Simulation summary

In the lab, MnSb (NiAs type, P63/mmc) shows a saturation moment per atom of 1.76 μB. With DFT (PBE), we obtain for hexagonal manganese antimonide (ferromagnetically ordered) a magnetic moment per atom of 1.58 Bohr magnetons per atom.
With PW91, we obtain for HfTi2C2N in No. 164 a DOS within ~0.2 eV of EF of 0.242 states/eV per atom.
With PBE+D3(BJ), we obtain for Sn2S2SeTe in No. 156 (P3m1-ordered, unlike-pair fraction 20%) a volume per atom of 25.2 Å³ per atom.
With PBE+D3(BJ), we obtain for PdTaNbS6 in No. 8 (uniaxially strained by +1.5% along [010]) a DOS within ~0.2 eV of EF of 0.145 states/eV per atom, an E_strain of 2.017 meV per atom and a uniaxial stress (tension positive) of 2.469 GPa.
With DFT (PBE), we obtain for LaTaO4 (lanthanum tantalate) in No. 166 a formation energy per atom of -3.06 eV atom⁻¹.
Calculations on Ge2SeTe in No. 31 ([001], [010] shear strain component = +2.25%) with DFT (LDA) yield an E_strain of 0.659 meV per atom, a shear stress σs of 0.387 GPa and a hole effective mass (harmonic mean over directions) of 0.253 m_0.
With PBEsol0, we obtain for cubic PTO (initial space group: Pm-3m) a theoretical band gap of 3.38 eV.
Calculations on ScFe6Ge6 in No. 191 with DFT (PBE) yield a magnetic moment per atom of 0.84 Bohr magnetons per atom.
With DFT (PBEsol), we obtain for In3AlO6 in No. 146 (+0.5% biaxial strain parallel to (11-20)) an E_strain of 0.405 meV per atom and a mean in-plane stress (negative in compression) of 1.376 GPa.
With DFT (PBEsol), we obtain for La2PtZnGe2 in P-6m2 a DOS within ~0.2 eV of EF of 0.615 states/eV per atom.
Calculations on a 2D sheet of Ta2Nb2Se3STe4 with DFT (PBE) yield an E_vac − EF of 5.11 eV.
Calculations on Gd2SiCrO8 in No. 82 (in the Gd2SiMoO8 lattice) with DFT (PBEsol) yield a largest single-site spin moment (m_max) of 6.783 μB.
As measured, unstrained BaTiO3 (P4mm) has a band gap of 3.25 eV. With DFT (LDA), we obtain for rhombohedral BTO (-1.5% biaxial strain parallel to (0001)) a theoretical band gap of 2.43 eV.
Calculations on W3MoS6Se2 in No. 156 with DFT (LDA) yield a hole effective mass (harmonic mean over directions) of 0.720 m_0.
With revPBE+D3, we obtain for GeSiO4 in No. 20 (+3% equibiaxial strain in (001), other strain components zero) a theoretical band gap of 3.95 eV.
Calculations on Al4TeSeS2 in No. 156 (+1.5% equibiaxial strain in (0001), other strain components zero) with hybrid DFT (HSE06) (remark: doubtful: it includes the strain energy of another functional's geometry) yield an E_strain of -5.525 meV per atom.
Calculations on AlBiO3 in No. 148 (in the TiBiO3 lattice) with hybrid DFT (HSE06) yield a theoretical direct gap Eg,dir of 2.898 eV.
When unstrained CdF2 (Fm-3m) is measured, the bulk modulus is 106 GPa. Calculations on CdF2 (cadmium fluoride) in No. 225 (in the HgF2 lattice) with MACE-MPA-0 (machine-learned potential) yield a bulk elastic modulus of 57 GPa.
Calculations on SnSiSe4 in P-3m1 with DFT (PBE) (remark: doubtful) yield a DOS within ~0.4 eV of EF of 0.361 states/eV per atom.
Calculations on Co2Ni2Cu in No. 166 (+3% biaxial strain parallel to (0001)) with EAM (force field) yield a volume per atom of 11.6 Å³ per atom.
Calculations on TeMoO6 in No. 123 with MS2 yield a theoretical band gap of 0.00 eV.
Calculations on LaCu2 in No. 191 (external pressure of 2 GPa) with DFT (PBE) yield a theoretical band gap of 0.00 eV.
With DFT (PBE), we obtain for Y2Al2GeSi in C2/m (-1.5% biaxial strain in the (100) plane) a volume per atom of 19.6 Å³ per atom.
Calculations on a 2D sheet of CrTe2 (chromium ditelluride) with DFT (PBE) (remark: not the ground state) yield a magnetic moment per atom of 0.79 Bohr magnetons per atom.